Q: What does r²SCAN give for TaMo3 (P4/nmm)?
A: The DOS at the Fermi level is 0.36 per eV per atom.

Task: estimate the r²SCAN result for CoS3U (#62).
Answer: DOS at the Fermi level 0.28 per eV per atom

Q: What does r²SCAN give for BIr2Mg2Sr (#123)?
A: The DOS at the Fermi level is 0.47 per eV per atom.

Q: What does r²SCAN give for Sc4In3Ga (P4/mmm)?
A: The DOS at the Fermi level is 0.55 per eV per atom.

Task: estimate the r²SCAN result for AgAu2Pt (#123).
Answer: DOS at the Fermi level 0.39 per eV per atom

Q: What does r²SCAN give for GaNi6Pt5 (#71)?
A: The DOS at the Fermi level is 1.07 per eV per atom.

Q: What does r²SCAN give for Y11Rh4Zn9 (Cmmm)?
A: The DOS at the Fermi level is 0.55 per eV per atom.

Task: estimate the r²SCAN result for CaCuSr (#12).
Answer: DOS at the Fermi level 0.73 per eV per atom

Task: estimate the r²SCAN result for Fe4GeZn (#12).
Answer: DOS at the Fermi level 0.29 per eV per atom

Q: What does r²SCAN give for ordered Sr0.5Ca0.5Al2 (#216)?
A: The DOS at the Fermi level is 0.44 per eV per atom.

Q: What does r²SCAN give for ordered Hf0.5Zr0.5Ag2 (#123)?
A: The DOS at the Fermi level is 0.31 per eV per atom.

Q: What does r²SCAN give for CuHf2Si4 (#63)?
A: The DOS at the Fermi level is 0.25 per eV per atom.

Task: estimate the r2SCAN+rVV10 result for BaBi2Sc2 (#139).
Answer: DOS at the Fermi level 0.50 per eV per atom

Task: estimate the r²SCAN result for Al3C3Mn4Mo2 (#15).
Answer: DOS at the Fermi level 0.52 per eV per atom

Task: estimate the r²SCAN result for HfTi3Al2 (P-3m1).
Answer: DOS at the Fermi level 0.95 per eV per atom

Q: What does r²SCAN give for Al2Pd8Ta (#12)?
A: The DOS at the Fermi level is 0.46 per eV per atom.

Q: What does r²SCAN give for CoRu2Sc4Sn (#166)?
A: The DOS at the Fermi level is 0.30 per eV per atom.

Task: estimate the r²SCAN result for FeSc2Ta (#99).
Answer: DOS at the Fermi level 1.03 per eV per atom

Q: What does r²SCAN give for NiPd2Zr (#123)?
A: The DOS at the Fermi level is 0.24 per eV per atom.

Q: What does r²SCAN give for Hf6ZnIn5 (Cmmm)?
A: The DOS at the Fermi level is 0.60 per eV per atom.

Task: estimate the r2SCAN+rVV10 result for AgBr5In (#15).
Answer: DOS at the Fermi level 0.13 per eV per atom

Task: estimate the r2SCAN+rVV10 result for TaV2Se2S4 (P3m1).
Answer: DOS at the Fermi level 0.20 per eV per atom

Task: estimate the r²SCAN result for Ag2ZnZr (#216).
Answer: DOS at the Fermi level 0.39 per eV per atom

Q: What does r²SCAN give for Ca2Sc2Ge2O (I4/mmm)?
A: The DOS at the Fermi level is 0.097 per eV per atom.

Q: What does r2SCAN+rVV10 give for Bi2La4SbTe (#10)?
A: The DOS at the Fermi level is 0.30 per eV per atom.

Task: estimate the r²SCAN result for Na4PaPu3S8 (#166).
Answer: DOS at the Fermi level 0.63 per eV per atom

Task: estimate the r²SCAN result for La3Rh4Sb4 (#71).
Answer: DOS at the Fermi level 0.45 per eV per atom

Q: What does r²SCAN give for TaNbMoCr (F-43m)?
A: The DOS at the Fermi level is 0.76 per eV per atom.

Task: estimate the r²SCAN result for Au2In8Rh3 (#65).
Answer: DOS at the Fermi level 0.37 per eV per atom

Task: estimate the r2SCAN+U result for FeO6SnSr2 (#225).
Answer: DOS at the Fermi level 0.15 per eV per atom

Q: What does r²SCAN give for CoIrTe6 (#148)?
A: The DOS at the Fermi level is 0.37 per eV per atom.

Task: estimate the r²SCAN result for B6NbY2 (#191).
Answer: DOS at the Fermi level 0.21 per eV per atom